rhombohedral C5Nb2Ta2W (R-3m) was studied in GGA-PBEsol, where its ΔE_f equals -0.49 eV/atom.